Sr3GaBi (C2/m) by r2SCAN+rVV10 → states at Fermi level 0.25 per eV per atom, unenhanced Sommerfeld coefficient 2.90 mJ/(mol K²)